Computed values

## OH-terminated α-cristobalite SiO2(101) bearing 4.9 single Si–OH groups per square nanometer, O atom (in C4H12NO3Si; bonded to O and Si; accepting an H bond from O) of the adsorbed product of the step O-SiH2(NEt2)* + O3 → O-SiH(NEt2)(OOOH)* (earlier: SiH2(NEt2)2 binds at O-H and loses NEt2 as HNEt2), adsorption density 0.61 nm⁻²
r2SCAN ΔSCF on r2SCAN+rVV10 geometries results
remark: not checked against measurements; the product may have lower forms; less sure, as electrons probably drifted into a level that the hole pulls down
O 1s binding energy minus that of O bonded to O in gaseous O3: -3.00 eV
O 1s final-state shift with respect to O bound to O in gas-phase O3: -1.99 eV